polar orthorhombic Hf₀.₅Zr₀.₅O₂ (space group 29) with cation-site Cd at 3.12% and compensating O vacancies on 1.56% of the O sublattice, 0 GPa, Zr₁₆Hf₁₅CdO₆₃ quasirandom supercell, single configuration, single domain, 1-axis on the long axis, 3-axis on the polarization vector as defined from cubic fluorite by r2SCAN+rVV10 (remark: not checked against measurements) => elastic tensor component C11 379 GPa, elastic tensor component C22 385 GPa, elastic tensor component C33 383 GPa, elastic tensor component C23 129 GPa, elastic tensor component C13 119 GPa, elastic tensor component C12 150 GPa
gaseous RuO2F⁻, singlet, anion of: fluorodioxoruthenium by ωB97X-D3(BJ) => ω_1 (harmonic, 6 modes in ascending order) 178 1/cm, ω_2 (harmonic, 6 modes in ascending order) 219 1/cm, ω_3 (harmonic, 6 modes in ascending order) 224 1/cm, ω_4 (harmonic, 6 modes in ascending order) 519 1/cm, ω_5 (harmonic, 6 modes in ascending order) 938 1/cm, ω_6 (harmonic, 6 modes in ascending order) 953 1/cm
clean (110) surface of tungsten, pentakis(dimethylamido)tantalum adsorbed on a full inhibitor layer of bis(dimethylamino)dimethylsilane (bound by SiMe2(NMe2)2 → SiC4H12N* + C2H6N*; 1.3 per nm²), less one molecule per cell,, 1.48 nm² of surface per supercell by r2SCAN+rVV10 (remark: not checked against measurements) => molecular E_ads, negative for exothermic adsorption -1.23 eV
α-quartz SiO2(10-10) with 7.6 vicinal silanols per nm², adsorbed product of the step O-H* + SiMe3(NMe2) → O-SiMe3* + HNMe2, coverage 0.76 × 10¹⁴ cm⁻² by r2SCAN on r2SCAN+rVV10 geometries (remark: the product may have lower forms) => E_vac(with adsorbate) − E_vac(without adsorbate) -0.33 eV
gas-phase reaction La(EtCp)3 → La(EtCp)2 + EtCp by ωB97M-V//PBE0-D3(BJ) (remark: not checked against measurements) => DH_298 (bond dissociation enthalpy) 435.4 kJ mol⁻¹, ΔrG (298 K, 1 bar) 372 kJ mol⁻¹, ΔrG (500 K, 1 bar) 326 kJ mol⁻¹, ΔrG (700 K, 1 bar) 280 kJ mol⁻¹
interfacial Si vacancy (V_Si) at SiO₂/Si(001), model 3, at a depth of 3.4 Å in the Si from interface 1 by TASK (remark: one site in one model; a nearby site is lower; a lower state of another sort isn't counted; includes a wider rearrangement of the stack; the same calculation in HSE06 missed its lab check) => (0/-1) charge transition level above the Si VBM 0.70 eV
first TS in the In-N bond-breaking reaction of HF₂⁻(aq) with the InN model cluster In(OH)F(H₂O)-NHIn(OH)₂(H₂O), 3 further explicit waters, etchant at 1 mol/L, a path on which the metal first binds the new group; at this point: In-F forms by ωB97M-V/SMD//B3LYP-D4 => In-N Wiberg bond order (bond to the leaving group) 0.49, central In atomic charge (IAO) 1.58 e, leaving-nitrogen IAO charge -1.00 e, Wiberg bond order (WBO) of the forming indium–fluorine bond 0.11
wurtzite AlN with B replacing Al at the 180° domain wall on (21-30), kinked IDB* (one kink per 2½ cells) advancing by kink motion, -2% biaxial strain in the plane normal to the polar axis, defect charge 0, wall area per defect 81 Å² by PBEsol on r2SCAN+rVV10 geometries (remark: not checked against measurements) => Eb to the domain wall (positive if attractive) 0.287 eV, magnitude of the defect energy difference between the two domains 0.000 eV
BHN(C(CH₃)(NCH₃))(CH₃)/Ru(10-15) by optB88-vdW//rev-vdW-DF2 (remark: the same calculation in rev-vdW-DF2 missed its lab check; a bond is so stretched that an adsorbate may be little more than its pieces) => formation energy with BH₃(g), NH₃(g), CH₄(g) and H₂(g) as reference species -0.02 eV
CsCl-type RuAl(110) / 4 atomic planes of bcc Mo(110) / CsCl-type RuAl(110) junction, stack given from the bottom up, 2/4/2 in-plane cell matching, maximum strain 3.5%, parallel close-packed rows by PBEsol + Landauer transport (remark: the same calculation in r2SCAN missed its lab check on sharp joins of pure metals; an idealized interface) => resistance-area product 4.84 fΩ m², mean reflection coefficient for electrons 86.6 %, G/A (Landauer) 0.1789 ×10¹⁵ S/m²
H-terminated Si(001)-(2×1) apart from the reaction site, with one subsurface Ge atom directly below the reaction site, reaction SiH2Cl2(g) → SiH2Cl* + Cl* (dissociative adsorption) at the two atoms of one dimer (bare Si and bare Si), slab model with a 2.36 nm² lateral cell by transition-state theory on rev-vdW-DF2//r2SCAN+rVV10 (remark: r2SCAN+rVV10 missed its lab check on barriers) => log10 r (r in s⁻¹ per free site), from the gas phase at 1 Torr and 400 °C 2.8, log10 r (r in s⁻¹ per free site), from the gas phase at 1 Torr and 600 °C 2.5, log10 r (r in s⁻¹ per free site), from the gas phase at 1 Torr and 800 °C 2.4, log10 r (r in s⁻¹ per free site), from the gas phase at 1 Torr and 1000 °C 2.3, log10 of the rate constant in s⁻¹ from the adsorbed state at 400 °C 11.2, log10 of the rate constant in s⁻¹ from the adsorbed state at 600 °C 11.3
wurtzite GaN doped with Sc (33.3% of all cation sites), with the dopants filling adjacent c-planes in sequence, Ga₃₂Sc₁₆N₄₈ cell at zero stress, uniform ferroelectric switching through the h-BN-like structure by r2SCAN+rVV10 => ½ΔP on switching, c-axis component 120.7 μC/cm², mean distance moved by the anions relative to the cations 1.257 Å, effective anion charge averaged over the switching path -2.95 e
the gas-phase ligand exchange CuI + Al(CH3)3 → Cu(CH3) + Al(CH3)2I by collision-limit rate theory on PBE0-D3(BJ)//ωB97X-D3(BJ) (remark: not checked against measurements; no saddle was found, and the real rate may be far lower; the pair may be trapped as a complex) => base-10 logarithm of an upper limit to the limiting high-pressure rate constant k∞ in cm³ molecule⁻¹ s⁻¹ at 100 °C -12.5, base-10 logarithm of an upper limit to the limiting high-pressure rate constant k∞ in cm³ molecule⁻¹ s⁻¹ at 200 °C -11.7, base-10 logarithm of an upper limit to the limiting high-pressure rate constant k∞ in cm³ molecule⁻¹ s⁻¹ at 300 °C -11.2, base-10 logarithm of an upper limit to the limiting high-pressure rate constant k∞ in cm³ molecule⁻¹ s⁻¹ at 400 °C -10.9
Si(111), with one H on each top Si atom, etch step (*Si)2SiCl2 → the surface without it + SiCl2(g) (SiCl2 leaving; once the site has reacted with 1 HCl), 1.15 nm² cell by HSE06-D3(BJ)//r2SCAN+rVV10 (remark: r2SCAN+rVV10 missed its lab check on barriers; the saddle may be that of another motion) => ΔE‡ 2.88 eV, reverse activation energy from the adsorbed products 0.13 eV, effective barrier including desorption, defined as the largest rise from any state to a later state 3.39 eV
gaseous GaI2⁻, singlet, anion of: gallium diiodide by ωB97X-D3(BJ) => gallium–iodine distance (centre to ligand) 2.723 Å, I-Ga-I bond angle 99 degrees
Ca and Ta co-doped wurtzite AlN (8.33% and 4.17% of cation sites, respectively), fully relaxed, single Al₄₂Ca₄Ta₂N₄₈ SQS, single domain by DFT-LDA (remark: not checked against measurements) => elastic tensor component C11 333 GPa, elastic tensor component C12 139 GPa, elastic tensor component C13 123 GPa, elastic tensor component C33 287 GPa, elastic tensor component C44 99 GPa
a-InGaZnO₄ with OH coverage of 6.9 nm⁻², C atom (bonded to 3 H and N; one of 8 alike) of intact adsorbed Zr(NMe2)4, coverage 0.86 × 10¹⁴ cm⁻² by PBEsol ΔSCF on r2SCAN+rVV10 geometries (remark: its lab check passed, but had no case like this; one small patch, and a learned potential made the glass; the surface is metastable, as it has a lower form; at best metastable, as a reacted form is lower) => carbon 1s ionisation energy referred to the adsorbate-free surface's vacuum level after calibration against a single measured line 290.49 eV
titanium(III) nitride [Fm-3m], sheared along [001] on (110), cell otherwise free to relax by r2SCAN meta-GGA => elastic strain energy per atom at a shear strain of 21% 239.1 meV per atom, elastic strain energy per atom at a shear strain of 24.5% 327.6 meV per atom, elastic strain energy per atom at a shear strain of 28% 430.7 meV per atom
gas-phase dissociative electron attachment e⁻ + Sc(SiMe3)Cl2 → ScCl2 + SiMe3⁻ by B2GP-PLYP-D3(BJ)//ωB97X-D3(BJ) (remark: not checked against measurements) => reaction threshold energy from thermochemistry at 0 K 1.67 eV
the gas-phase dissociation GaMeBr⁺ → GaMe + Br⁺ by ωB97M-V//ωB97X-D3(BJ) (remark: not checked against measurements) => 0 K dissociation energy 7.10 eV
3C-carborundum [F-43m], substitutional Ir impurity at the Si site by r2SCAN with HSE06 band edges => 0–0 transition energy for hole capture starting from charge state 0 2.00 eV, reorganisation energy λ for hole capture by a centre of charge 0 0.26 eV, average vibrational quantum for hole capture by a center of charge 0 86 meV, lower bound on the electron–phonon coupling strength (Huang–Rhys S) for hole capture at defect charge 0 3.1, classical hole capture barrier from the configuration coordinate diagram (initial charge 0) 2.88 eV, 300 K emission peak width (FWHM) for capture of a VBM hole by the 0 charge state 0.37 eV
Br₂ on clean Ge(100)-p(2×2) with buckled dimers, coverage 0.78 per nm², reacted: split into 2 × Br (on Ge), 1 Br-Br bond opened by HSE06-D3//r2SCAN+rVV10 (remark: the same calculation in r2SCAN+rVV10 missed its lab check; other products may be lower) => E_ads for reactive adsorption from the gas phase (negative if exothermic) -4.09 eV
pristine copper (111) substrate, O atom (bonded to C, and to Cu of the surface) of intact adsorbed EtCOOH, coverage 1.14 × 10¹⁴ cm⁻² by r2SCAN ΔSCF on r2SCAN+rVV10 geometries (remark: not checked against measurements) => core-level O 1s binding-energy shift (relative to O bonded to C in gaseous EtCOOH, after adding the adsorbate-free surface's work function) -0.98 eV, initial-state part of the O 1s shift (relative to O bonded to C in gaseous EtCOOH, after adding the adsorbate-free surface's work function) 1.88 eV, final-state (screening) part of the O 1s shift (relative to O bonded to C in gaseous EtCOOH, after adding the adsorbate-free surface's work function) -2.86 eV
SrPdIn₄ [Cmcm], r2SCAN-relaxed structure, a < c < b by r2SCAN + Boltzmann transport with a constant mean free path (remark: this method missed its lab check; the bands' parts of the mean Hall coefficient nearly cancel, so unequal scattering could change even its sign) => apparent charge-carrier density from the modulus of the mean Hall constant at 295 K 5.07 ×10²² cm⁻³, ratio of Hall mobility to mean free path (in nm) at 295 K 0.726 cm2/V·s